First-principles data

tetragonal Ca8AgN4 (space group I4/m)
functional: r2SCAN meta-GGA
nearest neighbours (Ca–N): 2.39 Å
nearest neighbours (Ag–Ca): 3.57 Å

SrPtAl (space group Pnma)
functional: r2SCAN meta-GGA
nearest neighbours (Pt–Al): 2.56 Å
nearest neighbours (Sr–Pt): 3.13 Å